a parallel bilayer of CdI2-type ZnBr2 on GaSe in AbbA BcA stacking (sites lettered from the bottom, anions in capitals, strained to a common lattice) was studied in optB86b-vdW (remark: not checked against measurements; sensitive to the choice of valence shells), where its interlayer spacing between the facing atomic planes equals 3.258 Å. Within rev-vdW-DF2, a bilayer of PtSSe (S-Pt-Se from the bottom) in AbC AcB stacking (sites lettered from the bottom, anions in capitals) (remark: not checked against measurements; sensitive to the choice of valence shells) is found to have an interlayer spacing between the facing atomic planes of 2.818 Å.